{"compound": "GeS₂ with an amorphous structure", "system": "one HCl molecule, at one supercell's bottleneck, with a closest H–S contact of 2.69 Å and its centre 2.34 Å from the nearest atom of the empty host", "method": "r²SCAN+rVV10", "remark": "a learned potential made the glass; for the intact gas, which may also react with the glass; the top is approximate, as no saddle converged", "jump length across the barrier [Å]": 3.5, "largest net host-atom displacement for the hop across the barrier [Å]": 1.3, "single-hop migration barrier from the shallower site (coarser settings) [eV]": 0.37, "hopping barrier for that one jump from its deeper minimum, using coarser settings [eV]": 0.38}